First-principles data

Task: estimate the r²SCAN+rVV10 result for an unsupported 5-cation-layer (111) slab cleaved from ferroelectric o-ZrO2 (Pca21) (ε_biaxial = +1.5%, 1 OH⁻(ads) on P+ and 1 H⁺(ads) on P− per cell of area 47 Å², polar axis ∥ [001]) (remark: not checked against measurements).
Answer: mean bond length in cation layer 1 (counted from the polarization's positive face) 2.148 Å, mean bond length in cation layer 2 (counted from the polarization's positive face) 2.154 Å, mean bond length in cation layer 3 (counted from the polarization's positive face) 2.157 Å, mean bond length in cation layer 4 (counted from the polarization's positive face) 2.155 Å and mean bond length in cation layer 5 (counted from the polarization's positive face) 2.131 Å

Q: What does r²SCAN+rVV10 give for polar orthorhombic (Pca21) HfO2 with Ca on 3.12% of the cation sites and compensating vacancies on 1.56% of the O sites (clamped to the polar phase's (111) plane at -2% biaxial strain, in its own lowest orientation, one quasi-random Hf31CaO63 cell)?
A: The effective coordination number of Ca is 5.9, the mean bond length of Ca is 2.275 Å, the effective coordination number of Hf is 6.7, the mean bond length of Hf is 2.115 Å, the effective coordination number of O is 3.4 and the mean bond length of O is 2.116 Å.

Q: What does ωB97M-V//ωB97X-D3(BJ) give for the gas-phase dissociative ionization e⁻ + RuH(CO)4 → Ru(CO)4⁺ + H + 2 e⁻ (remark: not checked against measurements)?
A: The thermochemical threshold energy at 0 K is 9.57 eV.

Task: estimate the GGA-PBEsol result for wurtzite AlN with Zn on 18.8% of the cation sites and compensating vacancies on 6.25% of the N sites (stress-free, single Al39Zn9N45 special quasirandom structure, collective polarization reversal through the hexagonal-BN-like intermediate).
Answer: spontaneous polarization (half the charge switched along c) 116.1 μC/cm²

Task: estimate the transition-state theory on ωB97M-V//r²SCAN+rVV10 result for the reaction O-[C3H9Si]* + Ir(acac)3 → O-Ir(acac)2* + [C3H9Si]acac (Ir(acac)3 = tris(acetylacetonato)iridium) at a full inhibitor layer of (dimethylamino)trimethylsilane (bound by SiMe3(NMe2) + H* → SiC3H9* + C2H7N; 0.7 per nm²) on methylated amorphous SiO2 (a model of SiOCH), with 2.8 Si-CH3 and 1.4 OH per nm² (1.45 nm² cell, gas at 10 Pa) (remark: not checked against measurements; crowded by its periodic images; from a constrained structure, not a true saddle; one patch of a glass that a learned potential made; the final products' energy is unknown; the slab may have a lower form; with estimated vibrations).
Answer: log10 of the net rate per site in s⁻¹, ignoring competing reactions (150 °C) -39.7, log10 of the net rate per site in s⁻¹, ignoring competing reactions (250 °C) -33.0 and log10 of the net rate per site in s⁻¹, ignoring competing reactions (350 °C) -28.4

Task: estimate the transition-state theory on ωB97M-V//r²SCAN+rVV10 result for the reaction Ru(tmm)(CO)3 → Ru(tmm)(CO)2* + CO (Ru(tmm)(CO)3 = tricarbonyl(trimethylenemethane)ruthenium) at a full inhibitor layer of ethanol (bound by EtOH + OH* → C2H5O* + H2O; 4.7 per nm²), less one molecule per cell, on amorphous Ta2O5 with 4.7 OH per 100 Å² of surface (lateral cell area 1.27 nm², under 10 Pa of gas) (remark: not checked against measurements; a higher saddle may lie on the way; from a constrained structure, not a true saddle; one patch of a glass that a learned potential made; the constraint may raise the top; the slab has a lower form; with estimated vibrations).
Answer: log10 of the net rate per site in s⁻¹, ignoring competing reactions (150 °C) -35.1, log10 of the net rate per site in s⁻¹, ignoring competing reactions (250 °C) -28.6 and log10 of the net rate per site in s⁻¹, ignoring competing reactions (350 °C) -24.1

Task: estimate the r²SCAN with HSE06 band edges result for aluminum-site rhenium in aluminum nitride (AlN) (remark: spin-orbit coupling matters here, and is left out; less sure for a partly filled d or f shell; the host's gap may be too narrow).
Answer: transition level above valence band (+2/+1) 2.47 eV, transition level below conduction band (+2/+1) 3.13 eV, transition level above valence band (+1/0) 3.30 eV, transition level below conduction band (+1/0) 2.30 eV, transition level above valence band (0/-1) 4.45 eV and transition level below conduction band (0/-1) 1.15 eV

Task: estimate the RPBE//r²SCAN+rVV10 result for the etch reaction MgCl2(s) + TMEDA(g) → MgCl2(TMEDA)(g) (TMEDA = tetramethylethylenediamine) of bulk MgCl2 crystal in R-3m (remark: only r2SCAN+rVV10 has a lab check's verdict).
Answer: overall reaction energy per atom removed -0.14 eV